{"compound": "layered perovskite LiLaTiO4", "system": "T = 300 K", "method": "r2SCAN meta-GGA", "phonon frequency below which 50% of the heat is carried for a grain size of 100 nm [cm^-1]": 140, "phonon frequency below which 90% of the heat is carried for a grain size of 100 nm [cm^-1]": 382}
{"compound": "BiMn2O5", "space_group": "Pbam", "system": "at 300 K", "method": "r2SCAN+U", "phonon frequency below which 50% of the heat is carried for a grain size of 100 nm [cm^-1]": 73, "phonon frequency below which 90% of the heat is carried for a grain size of 100 nm [cm^-1]": 322}
{"compound": "LaScTe3", "space_group": "Pnma", "system": "T = 300 K", "method": "r2SCAN+rVV10", "phonon frequency below which 50% of the heat is carried for a grain size of 100 nm [cm^-1]": 48, "phonon frequency below which 90% of the heat is carried for a grain size of 100 nm [cm^-1]": 132}
{"compound": "stannite-type Cu2CoSnS4", "system": "T = 300 K", "method": "r2SCAN meta-GGA", "phonon frequency below which 50% of the heat is carried for a grain size of 100 nm [cm^-1]": 55, "phonon frequency below which 90% of the heat is carried for a grain size of 100 nm [cm^-1]": 102}
{"compound": "Ga2GeO4", "space_group": "Ama2", "system": "at 600 K", "method": "r2SCAN meta-GGA", "phonon frequency below which 50% of the heat is carried for a grain size of 100 nm [cm^-1]": 53, "phonon frequency below which 90% of the heat is carried for a grain size of 100 nm [cm^-1]": 174}
{"compound": "Ba2SnSb2", "space_group": "Cmc2_1", "system": "T = 600 K", "method": "r2SCAN+rVV10", "phonon frequency below which 50% of the heat is carried for a grain size of 100 nm [cm^-1]": 33, "phonon frequency below which 90% of the heat is carried for a grain size of 100 nm [cm^-1]": 76}
{"compound": "NiFeO(PO4)", "space_group": "Pnma", "system": "T = 600 K", "method": "r2SCAN+U", "phonon frequency below which 50% of the heat is carried for a grain size of 100 nm [cm^-1]": 79, "phonon frequency below which 90% of the heat is carried for a grain size of 100 nm [cm^-1]": 287}
{"compound": "YScSe3", "space_group": "Pnma", "system": "T = 600 K", "method": "r2SCAN meta-GGA", "phonon frequency below which 50% of the heat is carried for a grain size of 100 nm [cm^-1]": 54, "phonon frequency below which 90% of the heat is carried for a grain size of 100 nm [cm^-1]": 182}